Calculated properties

Calculations on Na5LaW4O16 (I4_1/a) (temperature: 300) with Boltzmann equation in r²SCAN yield a highest-to-lowest directional ratio of lattice thermal conductivity κ_l at 300 K obtained by solving the BTE with r2SCAN force constants of 1.19, an average frequency-normalised phonon broadening at 300 K at the r2SCAN level of 6.3 % and a proportion of the phonon thermal conductivity due to interband tunnelling at 300 K in r2SCAN of 62 %.

With r2SCAN, we obtain for LaLuAl2O6 (P2_1/m) (temperature: 300) a highest-to-lowest directional ratio of lattice thermal conductivity κ_l at 300 K obtained by solving the BTE with r2SCAN force constants of 1.19, a fractional contribution of intermode tunnelling to κ_ph at T = 300 K from the phonon Boltzmann equation in r2SCAN of 11 % and a τ_4ph⁻¹/τ_tot⁻¹ for heat-carrying modes (r2SCAN-BTE, T = 300 K) of 8 %.

Calculations on NaLaS2 (R-3m) (temperature: 300) with r2SCAN yield a highest-to-lowest directional ratio of lattice thermal conductivity κ_l at 300 K obtained by solving the BTE with r2SCAN force constants of 2.22, a fractional contribution of intermode tunnelling to κ_ph at T = 300 K from the phonon Boltzmann equation in r2SCAN of 3 % and a τ_4ph⁻¹/τ_tot⁻¹ for heat-carrying modes (r2SCAN-BTE, T = 300 K) of 12 %.

Calculations on K2NaAlF6 (Fm-3m) with r2SCAN yield a highest-to-lowest directional ratio of lattice thermal conductivity κ_l at 300 K obtained by solving the BTE with r2SCAN force constants of 1.00, a lattice thermal conductivity along the least conductive direction at 300 K (BTE, r2SCAN) of 1.87 W/mK, a mean fractional phonon linewidth at T = 300 K from r²SCAN Boltzmann transport calculations of 6.2 %, a largest eigenvalue of κ_lat (r2SCAN, phonon BTE, T = 300 K) of 1.87 W/mK, a cutoff MFP giving half of the total lattice thermal conductivity at 300 K by the BTE with the r2SCAN meta-GGA of 13.0 nm and a lattice contribution to the thermal conductivity at 300 K (directional average, single isotope per element, r2SCAN + BTE) of 1.87 W/mK.

With r²SCAN+rVV10, we obtain for SrMg2Sb2 (P-3m1) (temperature: 300, grain: 50) a highest-to-lowest directional ratio of lattice thermal conductivity κ_l at 300 K obtained by solving the BTE with r2SCAN force constants of 1.06, a lattice contribution to the thermal conductivity at 300 K (directional average, single isotope per element, r2SCAN + BTE) of 8.26 W/mK, a fractional contribution of intermode tunnelling to κ_ph at T = 300 K from the phonon Boltzmann equation in r2SCAN of 1 %, a τ_4ph⁻¹/τ_tot⁻¹ for heat-carrying modes (r2SCAN-BTE, T = 300 K) of 11 % and a κ_lat of a polycrystal with 50 nm grains normalised to the single-crystal value (vdW-corrected r2SCAN, T = 300 K) of 51 %.

With r2SCAN, we obtain for TlYSe2 (R-3m) (temperature: 300) a highest-to-lowest directional ratio of lattice thermal conductivity κ_l at 300 K obtained by solving the BTE with r2SCAN force constants of 1.63, a fractional contribution of intermode tunnelling to κ_ph at T = 300 K from the phonon Boltzmann equation in r2SCAN of 5 % and a τ_4ph⁻¹/τ_tot⁻¹ for heat-carrying modes (r2SCAN-BTE, T = 300 K) of 23 %.

With r2SCAN, we obtain for LiRhS2 (P-3m1) a highest-to-lowest directional ratio of lattice thermal conductivity κ_l at 300 K obtained by solving the BTE with r2SCAN force constants of 8.11, a lattice thermal conductivity along the least conductive direction at 300 K (BTE, r2SCAN) of 1.81 W/mK, a mean fractional phonon linewidth at T = 300 K from r²SCAN Boltzmann transport calculations of 2.3 %, a largest eigenvalue of κ_lat (r2SCAN, phonon BTE, T = 300 K) of 14.65 W/mK, a cutoff MFP giving half of the total lattice thermal conductivity at 300 K by the BTE with the r2SCAN meta-GGA of 27.0 nm and a lattice contribution to the thermal conductivity at 300 K (directional average, single isotope per element, r2SCAN + BTE) of 10.48 W/mK.